First-principles data

compound	symmetry	system	theory	remark	result
SrTa2O6	C2/m	electrons	r2SCAN + SOC	-	S (900 K, doping 1e+18 cm⁻³) -758 μV/K; S (900 K, doping 1e+19 cm⁻³) -560 μV/K; S (900 K, doping 1e+20 cm⁻³) -364 μV/K; S (900 K, doping 1e+21 cm⁻³) -180 μV/K
tetragonal Ca3MgSe4	P4/mmm, no. 123	mobile holes (h⁺)	r2SCAN + SOC	-	S (900 K, doping 1e+18 cm⁻³) 639 μV/K; S (900 K, doping 1e+19 cm⁻³) 441 μV/K; S (900 K, doping 1e+20 cm⁻³) 248 μV/K; S (900 K, doping 1e+21 cm⁻³) 95 μV/K
hexagonal SrAl2O4	P63, no. 173	mobile holes (h⁺)	HSE06 + SOC	-	S (900 K, doping 1e+18 cm⁻³) 795 μV/K; S (900 K, doping 1e+19 cm⁻³) 596 μV/K; S (900 K, doping 1e+20 cm⁻³) 398 μV/K; S (900 K, doping 1e+21 cm⁻³) 204 μV/K
tetragonal MgBeSe2	I-42d, no. 122	mobile holes (h⁺)	r2SCAN + SOC	-	S (900 K, doping 1e+18 cm⁻³) 717 μV/K; S (900 K, doping 1e+19 cm⁻³) 519 μV/K; S (900 K, doping 1e+20 cm⁻³) 325 μV/K; S (900 K, doping 1e+21 cm⁻³) 151 μV/K
orthorhombic BiVO4	-	mobile holes (h⁺)	r2SCAN + SOC	-	S (900 K, doping 1e+18 cm⁻³) 775 μV/K; S (900 K, doping 1e+19 cm⁻³) 577 μV/K; S (900 K, doping 1e+20 cm⁻³) 380 μV/K; S (900 K, doping 1e+21 cm⁻³) 188 μV/K
triclinic SrLaTa2O3N3	P1, no. 1	mobile holes (h⁺)	HSE06 + SOC	-	S (900 K, doping 1e+18 cm⁻³) 733 μV/K; S (900 K, doping 1e+19 cm⁻³) 534 μV/K; S (900 K, doping 1e+20 cm⁻³) 337 μV/K; S (900 K, doping 1e+21 cm⁻³) 142 μV/K
monoclinic YSc3O6	P21/m, no. 11	conduction electrons	HSE06 + SOC	-	S (900 K, doping 1e+18 cm⁻³) -629 μV/K; S (900 K, doping 1e+19 cm⁻³) -431 μV/K; S (900 K, doping 1e+20 cm⁻³) -237 μV/K; S (900 K, doping 1e+21 cm⁻³) -66 μV/K
orthorhombic TiO2	Pnma, no. 62	mobile holes (h⁺)	r2SCAN + SOC	-	S (900 K, doping 1e+18 cm⁻³) 858 μV/K; S (900 K, doping 1e+19 cm⁻³) 660 μV/K; S (900 K, doping 1e+20 cm⁻³) 462 μV/K; S (900 K, doping 1e+21 cm⁻³) 265 μV/K
tetragonal ZrCuSiAs	P4/nmm, no. 129	conduction electrons	HSE06 + SOC	-	S (900 K, doping 1e+18 cm⁻³) -17 μV/K; S (900 K, doping 1e+19 cm⁻³) -17 μV/K; S (900 K, doping 1e+20 cm⁻³) -17 μV/K; S (900 K, doping 1e+21 cm⁻³) -13 μV/K
pyrite-type PtSb2	Pa-3	holes	r2SCAN + SOC	The undoped crystal's own electrons and holes change the coefficient by 10 μV/K or more up to 10¹⁹ per cm³ at 300 K, up to 10²⁰ at 600 K and up to 10²⁰ at 900 K, and the second set's often at heavier doping and lower temperature too. Those values hang on the gap, and on giving electrons and holes the same relaxation time. HSE06 gives these bands a gap of 0.11 eV	S (900 K, doping 1e+18 cm⁻³) 46 μV/K; S (900 K, doping 1e+19 cm⁻³) 52 μV/K; S (900 K, doping 1e+20 cm⁻³) 106 μV/K; S (900 K, doping 1e+21 cm⁻³) 108 μV/K
tetragonal SrTiO3	P4mm, no. 99	conduction electrons	HSE06 + SOC	-	S (900 K, doping 1e+18 cm⁻³) -732 μV/K; S (900 K, doping 1e+19 cm⁻³) -534 μV/K; S (900 K, doping 1e+20 cm⁻³) -341 μV/K; S (900 K, doping 1e+21 cm⁻³) -168 μV/K
SrAg2SiSe2S2	C2	electrons	HSE06 + SOC	-	S (900 K, doping 1e+18 cm⁻³) -469 μV/K; S (900 K, doping 1e+19 cm⁻³) -276 μV/K; S (900 K, doping 1e+20 cm⁻³) -120 μV/K
Sc2(CN2)3	R-3c	holes	r2SCAN + SOC	-	S (900 K, doping 1e+18 cm⁻³) 859 μV/K; S (900 K, doping 1e+19 cm⁻³) 661 μV/K; S (900 K, doping 1e+20 cm⁻³) 462 μV/K; S (900 K, doping 1e+21 cm⁻³) 262 μV/K
β-cristobalite SiO2	Fd-3m, no. 227	mobile holes (h⁺)	HSE06 + SOC	-	S (900 K, doping 1e+18 cm⁻³) 843 μV/K; S (900 K, doping 1e+19 cm⁻³) 645 μV/K; S (900 K, doping 1e+20 cm⁻³) 447 μV/K; S (900 K, doping 1e+21 cm⁻³) 248 μV/K
Na2PtO2	Immm	holes	HSE06 + SOC	-	S (900 K, doping 1e+18 cm⁻³) 871 μV/K; S (900 K, doping 1e+19 cm⁻³) 673 μV/K; S (900 K, doping 1e+20 cm⁻³) 474 μV/K; S (900 K, doping 1e+21 cm⁻³) 276 μV/K
rhombohedral ScBr3	R-3, no. 148	mobile holes (h⁺)	HSE06 + SOC	-	S (900 K, doping 1e+18 cm⁻³) 732 μV/K; S (900 K, doping 1e+19 cm⁻³) 533 μV/K; S (900 K, doping 1e+20 cm⁻³) 337 μV/K; S (900 K, doping 1e+21 cm⁻³) 150 μV/K
orthorhombic MgZn2S3	Imm2, no. 44	conduction electrons	HSE06 + SOC	-	S (900 K, doping 1e+18 cm⁻³) -447 μV/K; S (900 K, doping 1e+19 cm⁻³) -254 μV/K; S (900 K, doping 1e+20 cm⁻³) -97 μV/K
DyBi2O4I	P4/mmm	holes	HSE	-	S (900 K, doping 1e+18 cm⁻³) 723 μV/K; S (900 K, doping 1e+19 cm⁻³) 524 μV/K; S (900 K, doping 1e+20 cm⁻³) 328 μV/K; S (900 K, doping 1e+21 cm⁻³) 149 μV/K
monoclinic SrGa2O4	P21/c, no. 14	conduction electrons	r2SCAN + SOC	-	S (900 K, doping 1e+18 cm⁻³) -510 μV/K; S (900 K, doping 1e+19 cm⁻³) -314 μV/K; S (900 K, doping 1e+20 cm⁻³) -139 μV/K
orthorhombic Zn(OH)F	Pnma, no. 62	mobile holes (h⁺)	HSE06 + SOC	-	S (900 K, doping 1e+18 cm⁻³) 770 μV/K; S (900 K, doping 1e+19 cm⁻³) 572 μV/K; S (900 K, doping 1e+20 cm⁻³) 374 μV/K; S (900 K, doping 1e+21 cm⁻³) 180 μV/K
hexagonal Ba3Pt2ZrO9	P63/mmc, no. 194	mobile holes (h⁺)	r2SCAN + SOC	The holes are so heavy that they may hop rather than move in bands, which the calculation assumes	S (900 K, doping 1e+18 cm⁻³) 802 μV/K; S (900 K, doping 1e+19 cm⁻³) 604 μV/K; S (900 K, doping 1e+20 cm⁻³) 406 μV/K; S (900 K, doping 1e+21 cm⁻³) 207 μV/K
monoclinic Na2BaSi2O6	P21, no. 4	conduction electrons	HSE06 + SOC	-	S (900 K, doping 1e+18 cm⁻³) -534 μV/K; S (900 K, doping 1e+19 cm⁻³) -338 μV/K; S (900 K, doping 1e+20 cm⁻³) -155 μV/K
La2MgZnS5	Cmc21	holes	r2SCAN + SOC	-	S (900 K, doping 1e+18 cm⁻³) 692 μV/K; S (900 K, doping 1e+19 cm⁻³) 495 μV/K; S (900 K, doping 1e+20 cm⁻³) 302 μV/K; S (900 K, doping 1e+21 cm⁻³) 131 μV/K
trigonal YHfSbO6	P-31c, no. 163	mobile holes (h⁺)	HSE06 + SOC	The holes are so heavy that they may hop rather than move in bands, which the calculation assumes	S (900 K, doping 1e+18 cm⁻³) 884 μV/K; S (900 K, doping 1e+19 cm⁻³) 686 μV/K; S (900 K, doping 1e+20 cm⁻³) 488 μV/K; S (900 K, doping 1e+21 cm⁻³) 288 μV/K
PtSi3P2	P1	electrons	r2SCAN + SOC	The undoped crystal's own electrons and holes change the coefficient by 10 μV/K or more up to 10¹⁸ per cm³ at 900 K, and the second set's often at heavier doping and lower temperature too. Those values hang on the gap, and on giving electrons and holes the same relaxation time. r2SCAN usually makes a gap too narrow. HSE06 gives these bands a gap of 1.00 eV	S (900 K, doping 1e+18 cm⁻³) -339 μV/K; S (900 K, doping 1e+19 cm⁻³) -365 μV/K; S (900 K, doping 1e+20 cm⁻³) -208 μV/K; S (900 K, doping 1e+21 cm⁻³) -105 μV/K
Li4SrN2	I41/amd	holes	r2SCAN + SOC	The undoped crystal's own electrons and holes change the coefficient by 10 μV/K or more up to 10¹⁸ per cm³ at 900 K, and the second set's often at heavier doping and lower temperature too. Those values hang on the gap, and on giving electrons and holes the same relaxation time. r2SCAN usually makes a gap too narrow. HSE06 gives these bands a gap of 1.83 eV	S (900 K, doping 1e+18 cm⁻³) 730 μV/K; S (900 K, doping 1e+19 cm⁻³) 632 μV/K; S (900 K, doping 1e+20 cm⁻³) 435 μV/K; S (900 K, doping 1e+21 cm⁻³) 241 μV/K
rhombohedral Ba4Ta2WO12	R3m, no. 160	mobile holes (h⁺)	HSE06 + SOC	-	S (900 K, doping 1e+18 cm⁻³) 851 μV/K; S (900 K, doping 1e+19 cm⁻³) 653 μV/K; S (900 K, doping 1e+20 cm⁻³) 454 μV/K; S (900 K, doping 1e+21 cm⁻³) 255 μV/K
monoclinic Li2TaO3	C2/m, no. 12	conduction electrons	r2SCAN + SOC	The undoped crystal's own electrons and holes change the coefficient by 10 μV/K or more up to 10¹⁸ per cm³ at 600 K and up to 10²⁰ at 900 K, and the second set's often at heavier doping and lower temperature too. Those values hang on the gap, and on giving electrons and holes the same relaxation time. r2SCAN usually makes a gap too narrow. HSE06 gives these bands a gap of 1.46 eV	S (900 K, doping 1e+18 cm⁻³) -8 μV/K; S (900 K, doping 1e+19 cm⁻³) -213 μV/K; S (900 K, doping 1e+20 cm⁻³) -357 μV/K; S (900 K, doping 1e+21 cm⁻³) -172 μV/K
Ba2ZnO3	C2/c	electrons	HSE06 + SOC	-	S (900 K, doping 1e+18 cm⁻³) -520 μV/K; S (900 K, doping 1e+19 cm⁻³) -324 μV/K; S (900 K, doping 1e+20 cm⁻³) -145 μV/K
Cs2SiSe4	C2/m	holes	r2SCAN + SOC	-	S (900 K, doping 1e+18 cm⁻³) 710 μV/K; S (900 K, doping 1e+19 cm⁻³) 512 μV/K; S (900 K, doping 1e+20 cm⁻³) 314 μV/K; S (900 K, doping 1e+21 cm⁻³) 121 μV/K
monoclinic Sr3Ga2N4	C2/c, no. 15	mobile holes (h⁺)	HSE06 + SOC	-	S (900 K, doping 1e+18 cm⁻³) 703 μV/K; S (900 K, doping 1e+19 cm⁻³) 505 μV/K; S (900 K, doping 1e+20 cm⁻³) 311 μV/K; S (900 K, doping 1e+21 cm⁻³) 147 μV/K
ferroelectric Sn2P2S6	-	conduction electrons	HSE06 + SOC	-	S (900 K, doping 1e+18 cm⁻³) -656 μV/K; S (900 K, doping 1e+19 cm⁻³) -458 μV/K; S (900 K, doping 1e+20 cm⁻³) -262 μV/K; S (900 K, doping 1e+21 cm⁻³) -91 μV/K